compound; method; remark; result
amorphous Co40Fe40Cr10Ta10; r2SCAN; a learned potential made the glass; "mass density 9.346 g cm⁻³; ⟨CN⟩ 12.7; mean nearest-neighbour bond distance 2.612 Å; energy of formation 0.124 eV/atom"
amorphous Si0.83Al0.17O1.17N0.5; a learned potential; -; "mass density 2.589 g cm⁻³; number density (ρ_N) 77.62 atoms/nm³; average cation coordination 4.011"
amorphous Ge19As49S32 (at.%); r2SCAN+rVV10; a learned potential made the glass; "mass density 3.943 g cm⁻³; Young's modulus E 25.9 GPa; ⟨CN⟩ 2.87; mean nearest-neighbour bond distance 2.385 Å; energy of formation -0.0454 eV/atom"
amorphous Mg50Al30Si10Ta10 oxide; a learned potential; -; "mass density 3.690 g cm⁻³; number density (ρ_N) 83.96 atoms/nm³; average cation coordination 4.749"
amorphous In2O3–ZnO–Ga2O3 (62.4 mol% In2O3, 29.1 mol% ZnO, 8.5 mol% Ga2O3); r2SCAN+rVV10; a learned potential made the glass; "mass density 6.568 g cm⁻³; Young's modulus E 110 GPa; average cation CN 5.27; mean nearest-neighbour bond distance 2.115 Å; energy of formation -1.77 eV/atom"
amorphous HfO0.84N0.77; r2SCAN+rVV10; a learned potential made the glass; "mass density 10.15 g cm⁻³; Young's modulus E 173 GPa; average cation CN 6.01; mean nearest-neighbour bond distance 2.140 Å; energy of formation -2.73 eV/atom"
amorphous HfO2–SiO2 (90 mol% HfO2, 10 mol% SiO2); r2SCAN+rVV10; a learned potential made the glass; "mass density 8.672 g cm⁻³; Young's modulus E 148 GPa; average cation CN 6.06; mean nearest-neighbour bond distance 2.070 Å; energy of formation -3.65 eV/atom"
amorphous Co73Fe15B12 (at.%); r2SCAN; a learned potential made the glass; "mass density 8.353 g cm⁻³; ⟨CN⟩ 12.2; mean nearest-neighbour bond distance 2.463 Å; energy of formation 0.0582 eV/atom"